Crystal	Space group	System	Method	Remark	Result
In3GaAl4N8	P3m1	neutral Al vacancy (site 2 of 4), 48-atom cell	OFR2	doubtful: the moment doesn't fit the electron count, so bands are partly filled on this k-mesh	total spin moment per cell 2.761 Bohr magnetons; largest local spin magnetic moment μ_spin 0.506 Bohr magnetons
Pd8AgZn2	-	(010) slab, about 10 Å thick (on the ordered crystal's own axes)	DFT-HSE06	-	calculated Eg 0.0 eV
MoSeTe	P63mc	nanosheet, 1 layer	DFT-HSE06	doubtful	ionization energy 5.9 eV
sulvanite Cu3VS4	P-43m	-	DFT-PBEsol	-	ΔEf -0.6 eV/atom
Au7Ag6	R-3m	-	PET-OMat-S (machine-learned potential)	-	average volume per atom 19 Å^3/atom
B7N4P3	Cm	-	r2SCAN+D3(BJ)	-	average volume per atom 12 Å^3/atom
Co3CdN	Pm-3m	O_N, 12.5% O	DFT-PBEsol	-	electronic DOS in a window of about ±0.4 eV centered on the Fermi energy 1.034 states/eV per atom; spin polarisation in the vicinity of the Fermi level -44.52 %; total spin moment per cell 24.57 Bohr magnetons; largest local spin magnetic moment μ_spin 1.076 Bohr magnetons
Pb3SnS3Se	Cm	neutral Se_Sn (next to 3 S and 3 Se), 48-atom cell	DFT-HSE06	-	calculated largest Eg near the Fermi energy 0.377 eV; calculated electronic gap between occupied and empty levels 0.000 eV